First-principles data

| formula | symmetry | method | average first-shell bond length around the Mo site [Å] |
|---|---|---|---|
| monoclinic Mo2F5 | C2/c | LDA | 2.031 |